Computed values

## zirconium molybdate (space group C2/c, monoclinic)
r²SCAN results
lowest optical phonon at the zone centre (negative if imaginary): 65.64 cm⁻¹
mean electronic relative permittivity: 4.555
long-wavelength refractive index (mean over directions): 2.134

## Hg5ZnS2Te4 (space group P3m1), on the lattice of Cd5ZnS2Te4
GGA-PBEsol results
lowest optical phonon at the zone centre (negative if imaginary): 12.63 cm⁻¹

## SrAuAg (space group P6̄m2, hexagonal)
GGA-PBEsol results
lowest optical phonon at the zone centre (negative if imaginary): 59.71 cm⁻¹

## GaAlNAs (space group Cc, monoclinic)
PET-OMat-S (machine-learned potential) results
lowest optical phonon at the zone centre (negative if imaginary): 116.1 cm⁻¹